r2SCAN+rVV10 run on amorphous RuO2 film on Ru(0001) bearing 3.8 OH/nm² (model of the native oxide on Ru), reaction [C4H9S]* + MoCl5 → Cl* + [C4H9S]MoCl4 at a full inhibitor layer of butanethiol (bound by BuSH + OH* → C4H9S* + H2O; 3.8 per nm²), 1.57 nm² supercell (remark: an unconfirmed saddle; one patch of a glass that a learned potential made) finished: length of the reacting Mo–S bond in the transition-state structure = 3.60 Å, length of the reacting Mo–Cl bond in the transition-state structure = 2.40 Å, length of the reacting Cl–Ru bond in the transition-state structure = 3.96 Å, length of the reacting S–Ru bond in the transition-state structure = 4.42 Å